First-principles data

* an O vacancy near the interface of amorphous Al2O3 on ZnO(11-20), 0.5 Å into the ZnO from interface 1, at a site bonded to 1 Al + 3 Zn: hybrid DFT (HSE06) (remark: one site in one model; a metastable level; this method missed its lab check; includes rebonding) defect transition level above the valence band of ZnO for charge +1 → 0, without lattice relaxation after the transition 3.04 eV, Franck-Condon relaxation energy in charge state 0 after the vertical transition from +1 1.11 eV, defect transition level above the valence band of ZnO for charge 0 → +1, without lattice relaxation after the transition 0.60 eV, Franck-Condon relaxation energy in charge state +1 after the vertical transition from 0 1.33 eV, mass-weighted structural difference between the equilibrium geometries in charge states +1 and 0 5.7 amu^½ Å